AgCs2NbSe4 (space group #70) | r2SCAN+rVV10 | elastic shear modulus 6.6 GPa | E 17.7 GPa | Poisson ratio 0.33 | crystallographic density D_x 4.71 g/cm^3 | modulus of hydrostatic compression 16.7 GPa | Ranganathan–Ostoja-Starzewski anisotropy index 4.3